First-principles data

Task: estimate the r2SCAN result for Ca₃Rh₂Ge₄ (No. 12).
Answer: mean Bader atomic volume of calcium 14.0 Å3, mean Bader atomic volume of rhodium 22.4 Å3 and mean Bader atomic volume of germanium 24.7 Å3

Task: estimate the r2SCAN result for ZrNbBi (I4/mmm).
Answer: bare conduction-electron plasma energy Ep 3.08 eV, minimum principal-axis bare plasma energy ħω_p,min 2.42 eV, lowest bulk plasmon energy 17.92 eV, solar absorptance αs (opaque) 47 %, visible light transmittance of a 10 nm film 24 % and hyperbolic bandwidth 0.00 eV

Task: estimate the r2SCAN result for Cs₂UTe₃O₁₂ (No. 166).
Answer: magnitude of the U spin magnetic moment with spin-orbit coupling 0.87 μB and total spin moment M_spin with spin–orbit coupling (SOC) 1.06 μB per formula unit

Task: estimate the r2SCAN result for Ba2Yb(BO3)2Cl (P21/m).
Answer: spin splitting between the valence band edges 0.23 eV and energy of the other spin channel's band edge above the conduction band minimum 3.67 eV